## Ni transport along the Σ11 (113)/[1-10] symmetric tilt grain boundary in face-centred cubic Rh
RPBE results
remark: the same calculation in r2SCAN missed its lab check
substitutional Ni energy relative to the most stable Ni site there: 0.00 eV
substitutional nickel–rhodium vacancy pair energy relative to the most stable nickel state there: 1.42 eV
E(Ni interstitial or interstitialcy) − E(most stable Ni state there): 2.21 eV